RPA@r²SCAN run on tetragonal RuNbVTa in P4mm, tetragonal finished: formation energy = -0.23 eV atom⁻¹
HSE12s run on rhombohedral MoW4Ta2 in R-3m, rhombohedral (remark: without LO-TO splitting) finished: ω_max(Γ) = 251 cm⁻¹
GGA-PBEsol run on tetragonal MnNb2 in I4/mcm, tetragonal (remark: without LO-TO splitting) finished: ω_max(Γ) = 287 cm⁻¹
PET-OMat-S (machine-learned potential) run on tetragonal Al8Mg in I4/mmm, tetragonal (remark: without LO-TO splitting) finished: ω_max(Γ) = 281 cm⁻¹
r²SCAN run on cubic RuWTi2 in Fm-3m, cubic finished: volume per atom = 15.1 Å3/atom
TASK run on rhombohedral ordered AlP0.5As0.5 in R3m, rhombohedral finished: calculated bandgap = 2.30 eV
HSE run on NaBaNb2O6 in P4/mmm finished: calculated bandgap = 0.00 eV
WC run on B31 NiSi (remark: doubtful) finished: D(E) averaged from about 0.2 eV below to about 0.2 eV above E_F = 0.247 states/eV per atom
WC run on tetragonal AlHg2LiSe4 in I-4, tetragonal finished: m_h* (harmonic average over directions) = 0.319 m0
r²SCAN run on rhombohedral In2Y2S in R-3m, rhombohedral, +2% biaxial strain in the (0001) plane finished: out-of-plane strain ε_⊥ for the (0001) orientation = -1.327 %
r²SCAN run on tetragonal InCrHf2 in P4/mmm, tetragonal, +2.4% uniaxial strain along [100] finished: length of lattice vector c = 6.778 angstrom, ρ = 11.39 g/cm³, avg. NN distance r_NN = 2.858 angstrom, shortest Cr–neighbor distance in the first coordination shell = 2.792 angstrom, distance from Cr to its farthest first-shell neighbor = 2.792 angstrom, mean transverse normal strain = -0.827 %
r²SCAN run on Li2MgGeSe2S2 in C2 finished: static ε_r = 7.0
GGA-PBEsol run on monoclinic RaS2 in C2/c, monoclinic finished: volume per atom = 30.5 Å3/atom
GGA-PBEsol run on tetragonal AgAu6 in P4/mmm, tetragonal finished: stiffness matrix element C33 = 175.7 GPa, stiffness matrix element C44 = 48.90 GPa, ν (Hill average) = 0.389, longitudinal wave velocity of the polycrystalline aggregate = 3.393 km s⁻¹, isotropic aggregate V_S = 1.445 km s⁻¹, Debye temperature from elastic constants = 184.7 K
GGA-PBEsol run on tetragonal PbMnAg2Te4 in I-42m, tetragonal finished: D(E) averaged from about 0.2 eV below to about 0.2 eV above E_F = 0.438 states/eV per atom, spin polarization ratio near the Fermi energy = 40.67 %, maximum site-projected spin moment = 3.597 μB
HSE run on trigonal Cd4Zn2SeTe5 in P3m1, trigonal, -3% biaxial strain in the (0001) plane finished: calculated direct gap E_g,dir = 1.311 eV, energy relative to the unstrained structure = 15.15 meV/atom, mean in-plane normal stress in the tension-positive convention = -2.596 GPa
GGA-PBEsol run on InTlSe2 in R3m (remark: without LO-TO splitting) finished: ω_max(Γ) = 160 cm⁻¹
DD-r²SCANH run on trigonal HfLaSbO6 in P312, trigonal finished: calculated direct gap E_g,dir = 6.439 eV
GGA-PBEsol run on La2Mn2O3Te2 in I4/mmm, -1.6% biaxial strain in the (100) plane (remark: doubtful: the result may have an error that comes from the set-up or the analysis) finished: maximum site-projected spin moment = 3.707 μB
HSE run on rhombohedral In2Hf2N in R-3m, rhombohedral finished: volume per atom = 18.7 Å3/atom
GGA-PBEsol run on monoclinic AgYSe2 in C2/m, monoclinic finished: bulk modulus B = 47 GPa
sX-LDA run on cubic TeN2 in Fd-3m, cubic finished: calculated bandgap = 0.00 eV
PET-OMat-S (machine-learned potential) run on monoclinic ZnHgCdTe3 in Cm, monoclinic finished: formation energy = -0.36 eV atom⁻¹
r²SCAN+D3(BJ)+SOC run on Zr3Ti3Ge2Si in P-62m finished: volume per atom = 17.7 Å3/atom